Calculations on CaCo2RhSi2 in Imma with DFT (r2SCAN) yield an unscreened free-carrier plasma energy ħω_p of 3.54 eV, a minimum principal-axis bare plasma energy ħω_p,min of 2.06 eV, a lowest plasmon energy ħω_pl of 18.97 eV, a quasi-static Q_LSPR (−ε1/ε2) at 633 nm of 0.04, a percentage of solar radiation absorbed by an opaque slab of 47 % and a luminous transmittance of a 10 nm thick film of 30 %.
Calculations on Sc₂Mg₂Cu₂AgZn in P4̄m2 with DFT (r2SCAN) yield an unscreened free-carrier plasma energy ħω_p of 4.96 eV, a lowest plasmon energy ħω_pl of 12.45 eV, a quasi-static Q_LSPR (−ε1/ε2) at 633 nm of 0.71, a percentage of solar radiation absorbed by an opaque slab of 35 %, a luminous transmittance of a 10 nm thick film of 46 % and a width of the energy range where the principal components of Re ε differ in sign of 0.00 eV.
With r²SCAN+rVV10, we obtain for Bi₃As in Pmm2 an unscreened free-carrier plasma energy ħω_p of 2.05 eV, a minimum principal-axis bare plasma energy ħω_p,min of 1.08 eV, a lowest plasmon energy ħω_pl of 14.24 eV, a quasi-static Q_LSPR (−ε1/ε2) at 633 nm of 0.18, a percentage of solar radiation absorbed by an opaque slab of 29 % and a luminous transmittance of a 10 nm thick film of 11 %.
With DFT (r2SCAN), we obtain for VW8 in I4/mmm an unscreened free-carrier plasma energy ħω_p of 6.85 eV, a lowest plasmon energy ħω_pl of 10.44 eV, a quasi-static Q_LSPR (−ε1/ε2) at 633 nm of 0.01, a percentage of solar radiation absorbed by an opaque slab of 38 %, a luminous transmittance of a 10 nm thick film of 19 % and a width of the energy range where the principal components of Re ε differ in sign of 0.00 eV.